Calculated properties

CuTiGe in P63mc, (11-20) surface, 4.1 Å film | WC | DOS within ~0.2 eV of E_F 0.951 states/eV per atom
TaWMo (110) in I4mm, 13.5 Å film | DFT (PBEsol) | DOS within ~0.2 eV of E_F 0.624 states/eV per atom
U2Co2Sn (100) in P4/mbm, 3.6 Å film | DFT-LDA (remark: doubtful: the run may have ended in a false, metastable or unconverged electronic or spin state) | DOS within ~0.2 eV of E_F 4.118 states/eV per atom | highest spin magnetic moment among all atomic sites 0.000 Bohr magnetons
Ti5AlSb2 (101) in I4/mcm, 4.6 Å film | HISS | DOS within ~0.2 eV of E_F 0.594 states/eV per atom
SrNi2Si2N (100) in I4/mmm, 3.8 Å film | DFT (PBEsol) | DOS within ~0.2 eV of E_F 0.549 states/eV per atom
TiNb2Ga2, (100) thin film, about 14 Å thick (on the ordered crystal's own axes), with In for the outermost Ga | r2SCAN meta-GGA | DOS within ~0.2 eV of E_F 0.600 states/eV per atom | spin polarisation near the Fermi level -5.89 % | highest spin magnetic moment among all atomic sites 0.791 Bohr magnetons
CaNiSi3 (100) in I4mm, 8.1 Å film | DFT (PBEsol) | DOS within ~0.2 eV of E_F 0.421 states/eV per atom
TaNb2Al in P4/mmm | rev-vdW-DF2 | DOS within ~0.2 eV of E_F 0.652 states/eV per atom
SrPd2InSn, (100) film, about 9 Å thick (on the ordered crystal's own axes), with Si for the outermost Sn | vdW-DF2 | DOS within ~0.2 eV of E_F 0.610 states/eV per atom
La4YSe5 (001) in I4/m, 6.0 Å film | DFT-LDA | DOS within ~0.2 eV of E_F 0.428 states/eV per atom
Fe4Pt4Ni (110) in I4/mmm, 11.4 Å film | r2SCAN meta-GGA | DOS within ~0.2 eV of E_F 0.742 states/eV per atom | spin polarisation near the Fermi level -53.06 % | highest spin magnetic moment among all atomic sites 3.301 Bohr magnetons
PdPtGe (11-20) in P3m1, 8.1 Å film | DFT (PBEsol) (remark: doubtful) | DOS within ~0.2 eV of E_F 0.539 states/eV per atom
Sc2Pt2Ga, (100) thin film, about 8 Å thick (on the ordered crystal's own axes), with Sn for the outermost Ga | optPBE-vdW | DOS within ~0.2 eV of E_F 0.592 states/eV per atom
RuNi4Ga5 in P4/mmm, (110) surface, 4.2 Å film | HSE06 hybrid DFT | DOS within ~0.2 eV of E_F 0.429 states/eV per atom
Nb5Te (010) in Cmmm, 20.6 Å film | DFT (PBEsol) | DOS within ~0.2 eV of E_F 0.891 states/eV per atom
RuPdAs in F-43m, (110) surface, 12.1 Å film | GAM | DOS within ~0.2 eV of E_F 0.708 states/eV per atom
MoPt3Pd3 (0001) in P6_3/m, 9.0 Å film | r2SCAN meta-GGA | DOS within ~0.2 eV of E_F 0.841 states/eV per atom
CoPt4Ni4 in I4/mmm | r2SCAN+rVV10 | DOS within ~0.2 eV of E_F 0.989 states/eV per atom | spin polarisation near the Fermi level -63.85 % | highest spin magnetic moment among all atomic sites 2.148 Bohr magnetons
Sr2Cu3O5 in Cmmm, (100) surface, 3.9 Å film | r2SCAN meta-GGA | DOS within ~0.2 eV of E_F 0.451 states/eV per atom
Pt3SeTe5 in P31m | r2SCAN meta-GGA | DOS within ~0.2 eV of E_F 0.337 states/eV per atom
TaNb2Ge2 (101) in P4/mbm, 9.4 Å film | BEEF-vdW | DOS within ~0.2 eV of E_F 0.613 states/eV per atom
WCo (11-20) in R-3m, 8.0 Å film | DFT (PBEsol) | DOS within ~0.2 eV of E_F 1.204 states/eV per atom | spin polarisation near the Fermi level -10.48 % | highest spin magnetic moment among all atomic sites 0.710 Bohr magnetons
TiIrAu, (100) thin film, about 13 Å thick (on the ordered crystal's own axes), with Cu for the outermost Au | DFT-LDA | DOS within ~0.2 eV of E_F 0.845 states/eV per atom
Mn3Ge2 in R-3m | r2SCAN meta-GGA | DOS within ~0.2 eV of E_F 0.478 states/eV per atom | spin polarisation near the Fermi level -52.94 % | highest spin magnetic moment among all atomic sites 2.826 Bohr magnetons
Mg3TiRh4 (11-20) in R-3m, 8.7 Å film | r2SCAN meta-GGA | DOS within ~0.2 eV of E_F 0.496 states/eV per atom
VMo11 (001) in Immm, 19.8 Å film | r2SCAN meta-GGA | DOS within ~0.2 eV of E_F 0.648 states/eV per atom
Sc5Bi in Cmmm, (010) surface, 20.9 Å film | r2SCAN meta-GGA | DOS within ~0.2 eV of E_F 1.829 states/eV per atom
Sc4RhGa3 in P4/mmm, (110) surface, 11.6 Å film | optB88-vdW (remark: doubtful) | DOS within ~0.2 eV of E_F 0.710 states/eV per atom
Y5PtS4 in I4/mmm | DFT (PBEsol) | DOS within ~0.2 eV of E_F 0.523 states/eV per atom | Voigt–Reuss–Hill shear modulus 45.88 GPa | VRH Young's modulus 118.8 GPa | elastic stiffness c11 154.3 GPa | elastic stiffness c12 102.6 GPa | elastic stiffness c13 41.33 GPa
Ta2NbP, (010) film, about 14 Å thick (on the ordered crystal's own axes), with Zr for the outermost Nb | r2SCAN meta-GGA | DOS within ~0.2 eV of E_F 0.621 states/eV per atom
Cu2AsCl (11-20) in P3m1, 8.3 Å film | r2SCAN meta-GGA (remark: doubtful) | DOS within ~0.2 eV of E_F 0.465 states/eV per atom
Sc3NiZn2 (010) in Cmmm, 20.6 Å film | DFT (PBEsol) | DOS within ~0.2 eV of E_F 0.814 states/eV per atom